| crystal | space group | case | method | remark | result |
|---|---|---|---|---|---|
| amorphous Ga-Zn-O with Ga:Zn = 1:5 | - | O atom (bonded to 1 Ga and 3 Zn; 3.45 Å from the defect) at interstitial H (charge -1; as a hydroxyl; nearest metals Ga at 2.2 Å, Ga at 2.5 Å, Zn at 2.6 Å, Zn at 2.6 Å and Zn at 2.9 Å) | HSE06 on r²SCAN geometries | such values missed their lab check; a learned potential made the glass; it may ionize in a larger cell; metals trap two of the electrons, and in HSE06 such forms are almost never as stable as charge +1 | ¹⁷O quadrupole coupling constant (C_Q) -2.55 MHz |
| baddeleyite-type hafnium(IV) oxide | - | lithium at an interstitial site adjacent to hafnium-site lutetium (Li_{i}–Lu_{Hf}), charge 0, atom: Li with 5 O at 1.81 to 2.19 Å, 2 Hf at 2.44 to 2.83 Å and 1 Lu at 2.59 Å, part of the defect | r²SCAN ΔSCF | such values missed their lab check, which had only other elements | Li 1s core-level shift with respect to Li_Hf in the -3 charge state 1.00 eV; initial-state term of ΔE_B(Li 1s) (reference: Li on the Hf site, defect charge -3) 1.70 eV; final-state contribution to the Li 1s core-level shift relative to Li on the Hf site in charge state -3 -0.70 eV |
| CaTiO3 in the perovskite structure with 4 Na and 4 Ta substituting for Ca and Ti, respectively, per 8 f.u. | - | one quasi-random cell, stress-free, space group P1, pseudocubic axes a ≤ b ≤ c, single domain at 0 K and fixed strain | r²SCAN+rVV10 with PBEsol's Born charges and ε∞ | this method missed its lab check; the perovskite cell's tilts and polarity may come from its cation order; the cell is polar, so this may be a frozen ferroelectric's response; its force constants are noisier than usual; r2SCAN+rVV10 overestimates undoped CaTiO3's permittivity | smallest principal component of the static permittivity tensor 77.3; middle principal value of the diagonalised static permittivity tensor 109; largest principal zero-frequency dielectric constant 132 |
| amorphous SiO2 with 4.1 F per nm² | - | etch step (*O)3SiF + ClF3(g) → (*O)2SiF2 + *OClF2 (ClF3 breaking the Si-O back bond), at the Si that starts bonded to F at 1.56, O at 1.61, O at 1.62 and O at 1.64 Å, whose 1.64 Å bond breaks, 1.45 nm² cell | transition-state theory on HSE06-D3(BJ)//r²SCAN+rVV10 | r2SCAN+rVV10 missed its lab check on barriers; a lower path may exist; one patch of a glass that a learned potential made; one site of one small amorphous model; the surface is metastable, as it has a lower form | log10(r/s⁻¹) for barrier crossing per vacant site from the gas at 1 Torr and 25 °C -11.0; log10(r/s⁻¹) for barrier crossing per vacant site from the gas at 1 Torr and 250 °C -6.1; log10(r/s⁻¹) for barrier crossing per vacant site from the gas at 1 Torr and 600 °C -3.2; log10(k/s⁻¹) for barrier crossing from the adsorbed state at 25 °C -5.3; log10(k/s⁻¹) for barrier crossing from the adsorbed state at 250 °C 1.9; log10(k/s⁻¹) for barrier crossing from the adsorbed state at 600 °C 5.8 |
| diamond-cubic Ge | Fd-3m | Au on Ge's site, at the measured lattice, charge -1 | r²SCAN | the ground state's spin is unsure | 3-atom average of the Ge net atomic charge (Bader) at 2.4 Å from the defect center 0.14 e; Q_Ge (Bader, single atom at r = 2.5 Å from the defect centre) 0.20 e; 4-atom average of the Ge net atomic charge (Bader) at 3.9 Å from the defect center 0.00 e; 5-atom average of the Ge net atomic charge (Bader) at 4.0 Å from the defect center 0.00 e; 3-atom average of the Ge net atomic charge (Bader) at 4.1 Å from the defect center -0.01 e |
| interstitial hydrogen near the Si(001)/SiO2 interface (model 2) | - | 3.9 Å into the amorphous SiO2 from interface 1, bonded to 1 H at charge +1, bonded to 1 H at charge -1 | TASK | one site in one model; its rebonding leaves an atom further out short of a bond; the defect moves or rebonds away from this site; the same calculation in HSE06 missed its lab check | 0/-1 trap level above the silicon valence band edge 0.73 eV |
| HfZrO4 (hafnium zirconate) | #7 | hafnium-site scandium adjacent to oxygen-site fluorine (Sc_{Hf}–F_{O}), an ordered alloy, in its lowest form at each charge | HSE | the supercell may bias an open shell's anisotropy; a charge isn't stable at this strain; not checked against measurements | strain-induced shift in formation energy under -2% in-plane biaxial strain on (001), q = -1, E_F = E_VBM 43 meV |
| Bi-doped Si3Ge (P-4m2, 1.56% of Ge sites substituted, 1.9×10²⁰ cm⁻³) | - | ordered alloy, periodic array of neutral dopants, at the undoped r2SCAN lattice | r²SCAN | not checked against measurements | SOC-induced change in E_F − E_CBM (undoped host, rigid-band approximation, same electron concentration) 0.000 eV |
| cubic diamond (carbon) | - | substitutional tin adjacent to substitutional beryllium (Sn_{C}–Be_{C}), charge -1, spin 1/2, about C3v symmetry, nucleus: Be with 6 C at 1.62 to 2.06 Å and 1 Sn at 1.96 Å, part of the defect and with the most spin | r²SCAN on HSE06 geometries | - | isotropic hyperfine coupling constant for ⁹Be -35.0 MHz; ⁹Be anisotropic hyperfine parameter b (A∥ = a + 2b) -4.02 MHz; C_Q(⁹Be) 1.65 MHz; spin density integrated over the atom's Voronoi cell 0.206 electrons |
| the reaction Hf(NH3)Cl2* → Hf(NH3)Cl* + Cl* on Hf/N-terminated HfN(100) | - | - | optB88-vdW//rev-vdW-DF2 | this method puts whole depositions too far uphill | ΔE_r (each adsorbed species calculated separately) 0.83 eV |
| TaSi2 (tantalum disilicide) | #180 | rhenium diffusion via vacancies, on Ta's site, paired with a vacancy of Ta | optB86b-vdW on r²SCAN geometries | not checked against measurements; an upper bound; activation energies built on it missed their lab check | migration energy along [001] 5.62 eV; upper bound on the migration barrier for three-dimensional diffusion 5.81 eV; peak energy of the highest impurity–vacancy exchange step, measured from the most strongly bound impurity–vacancy pair 5.37 eV |
| molybdenum (110) (clean starting surface, added chlorine coverage 4.8 nm⁻²) | - | recoil ejection of MoCl2 from the surface, kick along the outward normal to the group MoCl2 as a whole with ligands that it shared with its neighbours, which has 10 Mo-Mo and 4 Cl-Mo bonds to the surface and whose Mo lies 1.82 Å below the highest atom, 0.84 nm² cell at 0 K, one trajectory after a recoil of 9.885 eV | r²SCAN molecular dynamics | - | change in potential energy ΔU at t = 197.96 fs 8.45 eV; change in potential energy ΔU at t = 264.94 fs 8.73 eV |